Compound  Symmetry  Case  Functional  Magnetization M [μB per atom]
Fe3Pt6Ni2Ag  C2/m  +2.4% biaxial strain in the (010) plane, other dimensions held  DFT-PBE  1.13